First-principles data

Crystal, Symmetry, Case, Method, Cell volume per atom [Å^3/atom]
SnSi7, P3m1, -2% biaxial strain in the (0001) plane, GGA-PBEsol, 20.9